NH2(a) → NH(a) + H(a) on the Rh(111) facet
functional: harmonic transition-state theory on RPBE//rev-vdW-DF2
log10 of the forward rate constant in s⁻¹ (200 °C): 4.0
log10 of the forward rate constant in s⁻¹ (300 °C): 5.7
log10 of the forward rate constant in s⁻¹ (400 °C): 6.8
log10 of the backward rate constant in s⁻¹ (300 °C, per site at unit coverages): 3.0

boron-doped wurtzite AlN (16.7% of cation sites), (0001) epitaxial film, biaxial strain of 0%, alloy modelled by one Al40B8N48 SQS, spatially uniform P reversal passing through hexagonal BN-like layers
functional: r²SCAN+rVV10
volume per cation site (at the transition state): 18.87 Å³
c/a ratio (at the transition state): 1.585
calculated band gap (at the transition state): 3.72 eV

Ni6Mo2P3 [#59], r²SCAN geometry, a < c < b setting
functional: PBEsol + Boltzmann transport with a constant relaxation time
remark: the same calculation in r2SCAN missed its lab check on Hall coefficients for a constant mean free path
ordinary weak-field Hall coefficient at 295 K (negative if electron-like) (field along a): 0.738 ×10⁻¹⁰ m³/C
ordinary weak-field Hall coefficient at 295 K (negative if electron-like) (field along b): 7.38 ×10⁻¹⁰ m³/C
ordinary weak-field Hall coefficient at 295 K (negative if electron-like) (field along c): 2.12 ×10⁻¹⁰ m³/C
ordinary weak-field Hall coefficient at 295 K (negative if electron-like) (averaged over directions): 3.41 ×10⁻¹⁰ m³/C

ZnGaInO4 [#10], O–O defect pair (O_i–O_i), Ga and Zn ordered in rows, charge -2, on the O site with 2 Ga at 1.89 to 1.90 Å and 2 Zn at 1.99 to 2.34 Å, atom: Ga with 6 O at 1.85 to 2.25 Å, 1.9 Å from the defect
functional: DFT-r2SCAN
Bader charge of Ga (ground state): 1.96 e
change in the Bader charge of Ga (from the perfect crystal): 0.03 e

Cl-terminated Si(100)-(2×1) (one Cl per dimer atom), one impact of a neutral 35 eV Ar atom, incident along the normal, on a line that passes 1.91 Å from Si 1.2 Å below the top and 0.14 Å from Si 2.5 Å below the top, slab at 0 K, depths below the host's highest atom, negative above it
functional: r²SCAN molecular dynamics
remark: the slab is thin for this impact; one trajectory, not a mean
depth of the projectile (at 548.7 fs): 3.21 Å

cubic Y2O3 [Ia-3], N on O's site, in its lowest form at each charge
functional: DD-r²SCAN
remark: not checked against measurements
relaxation volume (charge +2, Fermi level at the valence band top): 5.1 Å³
relaxation volume (charge +2, Fermi level at the conduction band bottom): 14.4 Å³

gas-phase reaction WF5(SH) → WF5 + SH
functional: r²SCAN-D4//PBE0-D3(BJ)
remark: not checked against measurements
bond dissociation enthalpy at 298 K: 264.5 kJ/mol

subsurface O interstitial in Al3Sc(111) (Al/Sc termination), areal oxygen concentration 1.1 nm⁻², lowest-energy configuration with the atom in the first 2.15 Å below the surface
functional: rev-vdW-DF2
vibrational frequency of O in the fixed host (lowest of three modes): 288 cm⁻¹
vibrational frequency of O in the fixed host (middle of three modes): 430 cm⁻¹
vibrational frequency of O in the fixed host (highest of three modes): 508 cm⁻¹

gas-phase dissociative ionization e⁻ + HfBr(NMe2)2 → Hf(NMe2)2⁺ + Br + 2 e⁻
functional: ωB97M-V//ωB97X-D3(BJ)
remark: not checked against measurements
thermochemical threshold energy at 0 K: 10.26 eV

gaseous ZnMe(NEtMe)⁺, doublet, cation of: (ethylmethylamido)(methyl)zinc
functional: ωB97X-D3(BJ)
Hirshfeld charge on the Zn atom: 0.61 e
Hirshfeld charge on the methyl ligand: -0.09 e
Hirshfeld charge on the ethylmethylamido ligand: 0.48 e
Hirshfeld spin population on the Zn atom: 0.04
Hirshfeld spin population on the methyl ligand: -0.01
Hirshfeld spin population on the ethylmethylamido ligand: 0.96

monoclinic HfO2 with a (031) twin boundary
functional: DFT-r2SCAN
remark: not checked against measurements; the cut leaves faces that lie above the crystal's plain ones
work of separation: 2.56 J/m²

reaction CO* → C* + O* on Sc/Si-terminated ScSi(010) (axes c < a < b)
functional: RPBE//rev-vdW-DF2
remark: the program warned about an electronic state
activation barrier from the adsorbed reactant: 0.77 eV
energy of the transition state relative to the gas-phase reactant: -0.39 eV

CF/α-Al2O3(0001) (clean surface), coverage 0.73 per nm², reacted: split into C (on Al and O) and F (on Al), 1 C-F bond opened
functional: ωB97M-V//r²SCAN+rVV10
remark: not checked against measurements; other products may be lower
reactive adsorption energy from the gas (negative if exothermic): -2.60 eV

hydroxylated (101) face of α-cristobalite SiO2 with 4.9 OH nm⁻² present as single silanols, band of the O-H stretch of hydrogen-bonded OH bonded to Si (the lower in wavenumber of 2 such; one mode per cell) at the reacting site after the step Hf-O-H* + SiCl4 → Hf-O-SiCl3* + HCl (earlier: HfCl4 binds at O-H and loses Cl as HCl, then H2O replaces the grafted group's Cl with OH, releasing HCl (three times)), cell area 1.6 nm²
functional: r²SCAN+rVV10
remark: the product may have lower forms
mean length of the stretching bonds: 0.979 Å
Cartesian force constant between the bond's two atoms (along the bond): 41.4 eV/Å²
hydrogen-bond length from H to O: 1.83 Å

L12 Al3Zr(111) under a thin melt-quenched SiO2 layer, areal atomic density of layer 39 nm⁻², 2 samples averaged, 116 Å² periodic surface cell
functional: r²SCAN + Boltzmann transport
remark: this method missed its lab check on pure metals; a learned potential made the layer; a wider cell would probably scatter more
diffuseness 1 - p of electron scattering (share of drift momentum lost, 0 if specular): 0.633
added resistivity times thickness per surface of a thick film: 11.11 μΩ cm nm

cyclo-CH(SiH2)CHCHCHCH_ads at the Ni/Si-terminated NiSi(111) surface
functional: rev-vdW-DF2
net Bader charge on the adsorbate: -1.72 e
work function change on adsorption (one adsorbate per 1.16 nm²): -0.45 eV
highest harmonic wavenumber of the adsorbate: 3003 cm-1